Formula & Symmetry & Case & Functional & Remark & Result \\
\hline
BiTeCl & P63mc & sheet, 3 layers & rev-vdW-DF2 & doubtful & ionization potential 4.45 eV \\
HfRh4Zn2Al & P4/mmm & In substituting for Al, 1 in 4 & r2SCAN+D3(BJ) & - & substitution energy 1.38 eV \\
InAl4P5 & I-4m2 & Ge substituting for In, 1 in 5 & hybrid DFT (HSE06) & - & substitution energy 1.58 eV \\
VWGeSi3 & P4mm & (110) surface, 9.0 Å film & DFT-PBEsol & - & density of states within about 0.2 eV of the Fermi level 0.719 states/eV per atom \\
BaCuN & P42/mmc & neutral Ba vacancy, 24-atom cell & DFT (r2SCAN) & - & mean outward shift of the defect site's first shell of neighbours 0.115 Å; largest shift of a host atom 0.129 Å \\
CoSb$_2$O$_3$Br$_2$ & - & $\mathrm{Pb_{Sb}}$ in a sheet, 25% Pb doping & rev-vdW-DF2 & not the ground state; doubtful & work function 5.72 eV \\
strontium dithionate (SrS$_2$O$_6$) & R3, #146 & freestanding sheet, 1 layer thick & PBEsol+D3(BJ) & - & electron affinity 2.12 eV \\
Mg2LaAg & F-43m & neutral Mg vacancy (next to 4 Ag and 4 Mg), 64-atom cell & DFT-PBEsol & - & density of states within about 0.4 eV of the Fermi level 0.629 states/eV per atom \\
AuBi$_2$Te & R-3m, #166 & - & DFT (r2SCAN) & - & lattice constant a 4.351 Å; lattice constant c 21.43 Å \\
Ca2RuNiGe2 & P-4m2 & neutral Ge-on-Ru antisite, 24-atom cell & BLYP & - & density of states within about 0.4 eV of the Fermi level 0.587 states/eV per atom \\
Ni$_2$AuSn & I4/mmm, #139 & (101) surface plane, 8.8 Å thick film & DFT (r2SCAN) & - & density of states within about 0.2 eV of the Fermi level 0.575 states/eV per atom \\
TiNb4TaC6 & P1 & - & OFR2 & - & density of states within about 0.4 eV of the Fermi level 0.342 states/eV per atom \\
CeIr$_2$Ge$_2$ & P4/nmm, #129 & (100) surface plane, 4.2 Å thick film & DFT (r2SCAN) & - & calculated band gap 0.00 eV \\
Co$_3$Ni$_2$Si$_{10}$ & I4/mmm, #139 & - & DFT-PBEsol & - & energy of formation -0.57 eV per atom \\
KHgTlTe & F-43m, #216 & - & DFT-PBEsol & - & elastic constant C44 3.77 GPa; Poisson's ratio (Hill average) 0.406; longitudinal speed of sound in a polycrystal 1.976 km/s; transverse speed of sound in a polycrystal 0.784 km/s; elastic Debye temperature 83.43 K \\
α-trigermanium tetranitride & - & $\mathrm{Cu_{Ge}}$ (site 2 of 2), 1-in-12 replacement & DFT (r2SCAN) & - & calculated widest gap near the Fermi level 1.558 eV; calculated gap between filled and empty levels 0.044 eV \\
Si11C & P3m1 & Ge substituting for C, 1 in 4 & BEEF-vdW & - & density of states within about 0.4 eV of the Fermi level 0.077 states/eV per atom \\
InAlAsSb & Pmmn, #59 & (100) surface plane, 12.5 Å thick film & GAM & doubtful: it includes the strain energy of another functional's geometry & surface energy 0.13 J/m² \\
Ti$_8$CN$_4$ & R-3m, #166 & $\mathrm{V_{N}}$ (q = 0) (site 2 of 2), 26 atoms per supercell, pure elements as reference & hybrid DFT (HSE06) & doubtful: it includes the strain energy of another functional's geometry & defect formation energy 4.45 eV \\
MnFe$_4$Pt$_4$Ni & P4mm, #99 & $\mathrm{Au_{Pt}}$ (site 3 of 4), 25% Au doping & DFT (r2SCAN) & not the ground state & density of states within about 0.4 eV of the Fermi level 0.627 states/eV per atom; spin polarisation near the Fermi level -55.75 %; net spin moment of the cell 18.42 μB; largest spin moment on one atom 3.903 μB \\
La$_3$Ga$_3$Ge & Imm2, #44 & $\mathrm{V_{Ga}}$ (q = 0) (next to 2 Ga), calculated in a cell of 35 atoms & hybrid DFT (HSE06) & - & density of states within about 0.4 eV of the Fermi level 0.639 states/eV per atom \\
ordered MoS$_{1.5}$Te$_{0.5}$ & P-3m1, #164 & $\mathrm{Te_{S}}$ (q = 0) (site 2 of 3), 36 atoms per supercell, pure elements as reference & r2SCAN+D3(BJ) & - & defect formation energy 1.12 eV \\
Mn$_{10}$FeOs & P1, #1 & - & hybrid DFT (HSE06) & - & density of states within about 0.4 eV of the Fermi level 0.641 states/eV per atom \\
MgPbSe$_2$ & C2/m, #12 & (100) surface plane, 10.1 Å thick film & PET-OMat-S (machine-learned potential) & - & surface energy 0.57 J/m² \\